DFT results

formula	symmetry	functional	elastic modulus C44 [GPa]	ν (Hill average)	aggregate compressional wave velocity VP [km/s]	speed of sound (shear waves, polycrystal) [km/s]	θD from elastic constants [K]
Mg3HgS3Se	P3m1, #156	PET-OMat-S (machine-learned potential)	15.95	0.348	4.432	2.141	245.3